Simulation summary

According to r2SCAN+rVV10, NbFeSb (F-43m) has a magnetic moment per atom of 0.00 μB per atom. At the r2SCAN level, Ni<sub>2</sub>LuB<sub>2</sub>C (I4/mmm) shows a magnetic moment per atom of 0.00 μB per atom. At the r2SCAN level, Rh<sub>3</sub>ZnTe<sub>6</sub> (P-31m) shows a magnetic moment per atom of 0.00 μB per atom. At the r2SCAN+rVV10 level, Cd (P-3m1) shows a magnetic moment per atom of 0.00 μB per atom. At the PBE level, Th<sub>2</sub>Sb (I4/mmm) shows a magnetic moment per atom of 0.00 μB per atom. According to r2SCAN, KTl3UO5 (Cm) has a magnetic moment per atom of 0.00 μB per atom. At the r2SCAN level, BiPd<sub>6</sub>Ca (P4/mmm) shows a magnetic moment per atom of 0.00 μB per atom. According to r2SCAN+rVV10, ZnBa<sub>2</sub>Br<sub>2</sub>Cl<sub>4</sub> (P2<sub>1</sub>) has a magnetic moment per atom of 0.00 μB per atom. According to r2SCAN, IrOsThSiP (P4/nmm) has a magnetic moment per atom of 0.00 μB per atom. According to r2SCAN, TiMo2B6 (R-3m) has a magnetic moment per atom of 0.00 μB per atom. According to r2SCAN, Sr3ScCrO6 (R-3c) has a magnetic moment per atom of 0.00 μB per atom. According to r2SCAN+rVV10, ordered CuBr<sub>0.25</sub>Cl<sub>0.75</sub> (P-43m) has a magnetic moment per atom of 0.00 μB per atom. At the r2SCAN level, TiSrF<sub>6</sub> (R-3m) shows a magnetic moment per atom of 0.00 μB per atom. According to PBE, KRbSi<sub>2</sub>H<sub>6</sub> (R-3m) has a magnetic moment per atom of 0.00 μB per atom. At the r2SCAN level, Pt<sub>3</sub>OsB (P-3m1) shows a magnetic moment per atom of 0.00 μB per atom. At the r2SCAN+rVV10 level, MgLi<sub>2</sub>GeSe<sub>4</sub> (Pmn2<sub>1</sub>) shows a magnetic moment per atom of 0.00 μB per atom.